Calculations on AgAl2AsTe2 (space group I-4m2, #119) with PBEsol yield a lowest zone-centre optic mode frequency (negative when imaginary) of 36.23 cm-1.